elemental iron (Fe), thin film exposing the (001) face, about 7 Å thick, with Mn for the outermost Fe
functional: DFT (PBEsol)
magnetic moment per atom: 2.47 Bohr magnetons per atom

RbGdSe2 (R-3m), (11-20) surface, 4.2 Å film
functional: DFT (PBEsol)
magnetic moment per atom: 1.75 Bohr magnetons per atom

Cu2CoO3 (#59)
functional: LDA+U
remark: not the ground state; doubtful
magnetic moment per atom: 0.18 Bohr magnetons per atom

Fe2CoCu(110) (#47), 8.0 Å film
functional: RPBE
magnetic moment per atom: 1.63 Bohr magnetons per atom

Fe2CoNi2(110) (#107), 3.5 Å film
functional: DFT (PBEsol)
magnetic moment per atom: 1.83 Bohr magnetons per atom

Fe3NiSi2(010) (#38), 7.8 Å film
functional: r2SCAN meta-GGA
magnetic moment per atom: 1.17 Bohr magnetons per atom

ZrVS4 (#7)
functional: mBJ
magnetic moment per atom: 0.17 Bohr magnetons per atom

rutile VO2 (P42/mnm)
functional: DFT-LDA
magnetic moment per atom: 0.32 Bohr magnetons per atom